Calculated properties

r2SCAN+rVV10 gives the reaction Hf-O + HBr → Hf-Br + H-O of one molecule with one Hf-O bond in amorphous-phase HfO2 (at one 2.12 Å bond picked as typical, with the attacked Hf bonded to 6 O, and the leaving O to 4 Hf at angles of 89°, 102° and 137° to the bond, in the product) (remark: a learned potential made the glass; other bonds change too; the molecule falls apart with no barrier) a d(Hf–O) between the attacked and leaving atoms of 3.46 Å, a d(Hf–Br) between the attacked atom and the Br from the molecule of 2.55 Å, a distance between the attacking molecule's bromine and the transferring hydrogen of 2.15 Å and a r(leaving O···transferred H) of 0.98 Å.
r²SCAN gives an O atom (bonded to 1 In, 1 Ga and 2 Zn; 3.05 Å from the defect) at interstitial H (charge -1; as H on metal; nearest metals Zn at 1.6 Å, Zn at 1.8 Å, Ga at 2.6 Å, Zn at 2.7 Å and In at 3.2 Å) in InGaZnO4 with an amorphous structure (remark: not checked against measurements; a learned potential made the glass; usually not the lowest form at this charge; without the cell's charged background, about 0.2 eV higher per unit of positive charge; with the core hole its sign may differ) a ΔE_B(O 1s, initial state) with respect to the pristine-film O average of 0.03 eV and an O 1s BE shift (initial state only, same atom, defective minus pristine) of 0.01 eV.
r2SCAN molecular dynamics predicts that one impact of a neutral 25 eV Ar atom on clean Mo(110) surface (incident along the normal, on a line that passes 1.56 Å from Mo at the top and 1.68 Å from Mo at the top, slab at 0 K) (remark: not checked against measurements; one trajectory, not a mean) has a no. of slab bonds still broken at the end of 0.00.
HSE gives a complex of phosphorus incorporated on the silicon sublattice and boron incorporated on the silicon sublattice (P(Si)–B(Si)) in α-quartz SiO2 [P3221] (most favourable atomic arrangement for each defect charge) (remark: not checked against measurements) a lowest eigenvalue of the elastic dipole tensor in charge state 0 (positive for lattice expansion) of -6.3 eV, an intermediate principal elastic dipole component, charge 0 (sign convention: positive = expansive) of -4.6 eV and a maximum eigenvalue of the elastic dipole tensor P_ij for q = 0 (positive = expansive) of 1.8 eV.
CCSD(T) with measured sublimation enthalpies and rev-vdW-DF2's formation energy of the solid gives the reaction Ir(acac)(CO)2(g) + 2 AlCl3(g) + 2 H2(g) → IrAl(s) + Al(acac)Cl2(g) + 2 CO(g) + 4 HCl(g) (acac: acetylacetonate) a ΔH_rxn(298 K) of 0.70 eV.
r²SCAN gives zinc incorporated on the hafnium sublattice (Zn(Hf)) in zircon-type HfSiO4 (charge -2, atom: Si with 4 O at 1.60 to 1.64 Å, 3.0 Å from the defect) a QTAIM atomic charge of Si in the ground state of 3.22 e and a shift in the QTAIM atomic charge of Si from its value in the defect-free crystal of 0.01 e.
r2SCAN+rVV10 predicts that Pca2₁ Hf0.5Zr0.5O2 with 6.25% La on cation sites, compensated by vacancies on 1.56% of O sites ((001) film, ε_xx = ε_yy = +1%, single SQS cell (Hf15Zr15La2O63)) has a cell volume normalised by the number of cation sites of 34.64 Å³, an average anion off-centring along the polar direction, relative to the fluorite sites of 0.266 Å and a mean of the two in-plane normal stresses (positive in tension) of 4.1 GPa.
rev-vdW-DF2 gives Co(CO)3(NO)/H(1 ML, fcc)/Ru(0001) (0.99 intact molecules per nm²) (remark: not checked against measurements; at best metastable, as a reacted form is lower in r2SCAN+rVV10) a binding energy to the surface (negative if bound) of -0.37 eV.
HSE predicts that sulfur incorporated on the nitrogen sublattice (S(N)) in beta-Si3N4 (Wyckoff position 2c, coordinated by 3 Si at an average distance of 1.73 Å) (remark: the host's gap may be too narrow; this method missed its lab check) has a (+/-) CTL above the VBM of 3.90 eV and a (+/-) CTL below the CBM of 1.87 eV.
rev-vdW-DF2 gives the surface ring cyclo[CH(Si)CHCHCHCH] on Si-terminated IrSi(011) (in the setting with b < a < c) a net QTAIM charge on the adsorbate of -0.36 e, a work function shift on adsorption at 1 adsorbate per 1.57 nm² of -0.34 eV and a largest harmonic frequency of the adsorbed species of 3104 cm-1.
LAK predicts that HfAg [P4/nmm] (geometry optimized at the r²SCAN level) has a mean Fermi velocity v_F of 5.52 ×10⁵ m/s.
CCSD(T)//ωB97X-D3(BJ) predicts that gaseous RuO2Cl2 (name: dichlorodioxoruthenium) (remark: not checked against measurements) has a vertical ionization energy of 10.26 eV, an AIE of 10.16 eV, a vertical electron affinity of 2.78 eV, an electron affinity E(optimized neutral) − E(optimized anion) of 3.35 eV and a negative-ion vertical detachment energy of 3.38 eV.